Computed values

[HSE06] rhombohedral BaSrTe2 (space group No. 166), uniaxial strain ε = -1.5% along [11-20]: min. optical phonon freq. at Γ (imag. as negative) = 77.50 cm⁻¹
[r²SCAN] Al2Se3 (space group Imm2): min. optical phonon freq. at Γ (imag. as negative) = 59.67 cm⁻¹, average lattice thermal conductivity at 300 K = 10.90 W m⁻¹ K⁻¹, mean κ_lat of the monoisotopic crystal at T = 300 K = 11.54 W m⁻¹ K⁻¹
[PBEsol] trigonal B3PSb2 (space group No. 156): min. optical phonon freq. at Γ (imag. as negative) = 86.23 cm⁻¹
[PBEsol] rhombohedral MoV2C2 (space group No. 166), using the ZrV2C2 cell parameters: min. optical phonon freq. at Γ (imag. as negative) = 151.5 cm⁻¹